amorphous Al2O3 on amorphous In3GaZn2O8, model's 2 Zn atoms bonded to five O in the amorphous In3GaZn2O8 in a stack by PBEsol on HSE06 geometries (remark: atoms' shifts narrowly missed their lab check; one small model of the interface) → mean initial-state Zn 2p BE shift vs. the mean line inside the a-In3GaZn2O8 0.18 eV, minimum Zn 2p binding-energy shift in the initial-state approximation, referenced to the mean line inside the amorphous In3GaZn2O8 layer -0.01 eV, highest Zn 2p core-level BE shift excluding final-state effects, referenced to the mean line inside the amorphous In3GaZn2O8 0.36 eV
amorphous Al2O3 on an amorphous InGa3Zn2O8 substrate, model's 2 Zn atoms bonded to three O in the amorphous InGa3Zn2O8 in a stack by PBEsol on HSE06 geometries (remark: atoms' shifts narrowly missed their lab check; one small model of the interface) → mean initial-state Zn 2p BE shift vs. the mean line inside the a-InGa3Zn2O8 0.41 eV, minimum Zn 2p binding-energy shift in the initial-state approximation, referenced to the mean line inside the amorphous InGa3Zn2O8 layer 0.20 eV, highest Zn 2p core-level BE shift excluding final-state effects, referenced to the mean line inside the amorphous InGa3Zn2O8 0.63 eV